## tetragonal TiMoN (P4/nmm, no. 129)
vdW-DF-C09 results
DOS within ~0.4 eV of E_F: 0.567 states/eV per atom

## tetragonal TaWRu₆ (P4/mmm, no. 123)
r2SCAN+rVV10 results
DOS within ~0.4 eV of E_F: 0.978 states/eV per atom

## Mg₄AgIn₅, slab cut parallel to the (110) plane, thickness ≈ 9 Å, Cd substituted for the outermost In
r2SCAN results
remark: doubtful
DOS within ~0.2 eV of E_F: 0.400 states/eV per atom

## orthorhombic CdZn₃Se₄ (Pmm2, no. 25), Li substituting for Zn (site 2 of 2), substituted fraction x = 1/12
r2SCAN results
a-axis lattice constant: 4.071 Å
b-axis length: 8.194 Å
unit-cell edge length c: 5.782 Å
doped-site bond distance d_avg, averaged over the 4 nearest neighbours: 2.502 Å
relative change in volume per atom: -0.096 %

## Sc3Se (Pnma), neutral Se vacancy, 32-atom cell, Se-rich
MACE-MPA-0 (machine-learned potential) results
ΔE_f: 3.74 eV

## tetragonal Rb₂NiCl₅ (100) surface (I4mm, no. 107), film thickness 10.5 Å
HISS results
ionization potential (IP): 8.09 eV

## cubic CrAsSe (001) surface (P2₁3, no. 198), film thickness 12.1 Å
mBEEF results
electron affinity: 4.76 eV

## orthorhombic Mg₂In₅Bi (100) surface (Pbam, no. 55), film thickness 10.2 Å
PBEsol results
DOS within ~0.2 eV of E_F: 0.399 states/eV per atom

## tetragonal MgCoB (P4/nmm, no. 129), neutral Mg-site vacancy, vs. pure elements, 24 atoms/cell
r2SCAN results
ΔE_f: 1.63 eV

## Fe4Ni5 (I4/mmm), (100) surface, 15.0 Å film
HISS results
remark: doubtful: it includes the strain energy of another functional's geometry
surface energy: 1.72 J/m2

## tetragonal FeTi₂Si₂ (100) surface (P4/mbm, no. 127), film thickness 12.0 Å
PBEsol+DMFT results
max. long-lived d moment (PM state): 1.224 Bohr magnetons
highest instantaneous on-site magnetic moment of the d electrons: 2.129 Bohr magnetons
m*/m_band: 2.230

## 6R-tantalum diselenide, Rh substituting for Ta (site 1 of 2), substituted fraction x = 1/8
LDA results
remark: doubtful: the cells may differ in a second way, such as a distortion that only some of them made, so their differences needn't come from the stated change
DOS within ~0.4 eV of E_F: 0.477 states/eV per atom

## MgSn7O8 (Amm2), sheet, 2 layers
rev-vdW-DF2 results
cleavage energy: 0.39 J/m2

## monoclinic silver antimony sulfide (AgSbS₂) (P2/c, no. 13), (100) facet, film thickness 9.8 Å
PBEsol results
electron affinity: 4.42 eV

## monoclinic MnAt₂ (C2/m, no. 12), neutral Li in an interstitial position, astatine-rich, 36 atoms/cell
PBEsol results
remark: doubtful: it includes the strain energy of another functional's geometry
ΔE_f: -0.46 eV

## orthorhombic Zr₂TiN (010) surface (Immm, no. 71), film thickness 8.1 Å
PBEsol results
DOS within ~0.2 eV of E_F: 0.891 states/eV per atom

## Pd5Ag (P4/mmm), (101) surface, 10.7 Å film
r2SCAN results
DOS within ~0.2 eV of E_F: 1.558 states/eV per atom

## orthorhombic AsOF (Pna2₁, no. 33), Si substituting for As, substituted fraction x = 1/8
HSE06+D3 results
calculated maximum gap around the Fermi energy: 3.068 eV
calculated E_LUMO − E_HOMO: 3.068 eV
total spin moment per cell: 1 Bohr magnetons
highest spin moment of any atom: 0.305 Bohr magnetons

## triclinic RbCrCl₃ (P1̄, no. 2)
PBEsol results
remark: not the ground state; doubtful: it relaxed to a cell whose proportions differ from the given one's by over 8%
highest spin moment of any atom: 3.470 Bohr magnetons

## orthorhombic Pd₂In (010) surface (Pnma, no. 62), film thickness 4.2 Å
r2SCAN+SOC results
remark: doubtful: the cells may differ in a second way, such as a distortion that only some of them made, so their differences needn't come from the stated change
surface energy: 1.33 J/m2

## trigonal Pt₃GeBi₅ (101̄0) surface (P31m, no. 157), film thickness 11.4 Å
r2SCAN results
remark: doubtful
DOS within ~0.2 eV of E_F: 0.418 states/eV per atom

## rhombohedral Ti₃In₂ (0001) surface (R3̄m, no. 166), film thickness 4.9 Å
r2SCAN results
net magnetization: 0.65 μB/atom

## monoclinic Cd₄HgSeTe₄ (Cm, no. 8), vanadium substituting for Cd (site 4 of 4), substituted fraction x = 1/12
HSE06 results
calculated E_LUMO − E_HOMO: 0.495 eV
total spin moment per cell: 3 Bohr magnetons
highest spin moment of any atom: 2.603 Bohr magnetons

## tetragonal Hf₅MnRh₄ (110) surface (P4/mmm, no. 123), film thickness 9.0 Å
HSE06 results
net magnetization: 0.28 μB/atom

## Zr₆CuAs₂, slab cut parallel to the (101̄0) plane, thickness ≈ 13 Å, indices referred to the ordered cell, Nb substituted for the outermost Zr
HSE06 results
net magnetization: 0.19 μB/atom

## tetragonal Ir₅CuAl₄ (110) surface (P4/mmm, no. 123), film thickness 6.3 Å
r2SCAN+rVV10 results
E_vac − E_F: 5.16 eV

## hexagonal TiNb₂N₃ (P6̄m2, no. 187), H substituting for N (site 2 of 3), 5.56% H substitution
r2SCAN results
a-axis lattice constant: 2.965 Å
unit-cell edge length c: 16.23 Å
doped-site bond distance d_avg, averaged over the 6 nearest neighbours: 2.207 Å
relative change in volume per atom: -0.005 %

## orthorhombic Hf₂Ta₂C₃N (Pmmm, no. 47)
r2SCAN results
DOS within ~0.4 eV of E_F: 0.216 states/eV per atom

## WCr₂, slab cut parallel to the (001) plane, roughly 13 angstroms thick
PBEsol results
a-axis lattice constant: 2.946 Å
average nearest-neighbour interatomic distance: 2.513 Å
geometric thickness (center to center of the outermost atoms): 11.67 Å

## monoclinic MgPb₇Se₇S (Cm, no. 8)
PBEsol results
formation energy from the elements: -0.61 eV per atom

## CaBiBS4 (C2/m), sheet, 1 layer
HSE06+D3 results
average nearest-neighbour interatomic distance: 2.136 Å
geometric thickness (center to center of the outermost atoms): 6.168 Å
a-axis lattice constant: 6.157 Å
b-axis length: 12.85 Å

## orthorhombic Co₂Pt (Pnma, no. 62), neutral Pt-site vacancy, cobalt-rich, 24 atoms/cell
MACE-MPA-0 (machine-learned potential) results
ΔE_f: 1.88 eV